Within r²SCAN, Ta6W5Ru (Immm) is found to have a Ta–Ru nearest-neighbor distance of 2.77 angstrom and a Ta–W nearest-neighbor distance of 2.78 angstrom. FeCr₄F₁₂ (Immm, orthorhombic) was studied in r2SCAN+U, where its Cr–F nearest-neighbor distance equals 1.92 angstrom and its Fe–F nearest-neighbor distance equals 2.20 angstrom. Rh₃Ir₂Pt₄ (C2/m, monoclinic) was studied in r²SCAN, where its Ir–Pt nearest-neighbor distance equals 2.69 angstrom, its Rh–Ir nearest-neighbor distance equals 2.69 angstrom and its shortest Rh–Rh distance equals 2.70 angstrom. Within r2SCAN+rVV10, Rb₂Pb₂USe₆ (C2/m, monoclinic) is found to have a U–Se nearest-neighbor distance of 2.69 angstrom, a Pb–Se nearest-neighbor distance of 3.02 angstrom and a Rb–Se nearest-neighbor distance of 3.41 angstrom. Na3PO3Se (R3c) was studied in r²SCAN, where its P–O nearest-neighbor distance equals 1.53 angstrom, its P–Se nearest-neighbor distance equals 2.25 angstrom and its Na–O nearest-neighbor distance equals 2.41 angstrom. Mg₂Au₃ (Fdd2, orthorhombic) was studied in r²SCAN, where its Mg–Au nearest-neighbor distance equals 2.73 angstrom. MgSO3 (P21/c) was studied in r²SCAN, where its S–O nearest-neighbor distance equals 1.53 angstrom and its Mg–O nearest-neighbor distance equals 2.06 angstrom. Within r2SCAN+U, CaCuPtO₄ (Imma, orthorhombic) is found to have a Cu–O nearest-neighbor distance of 2.01 angstrom, a Pt–O nearest-neighbor distance of 2.02 angstrom and a Ca–O nearest-neighbor distance of 2.19 angstrom.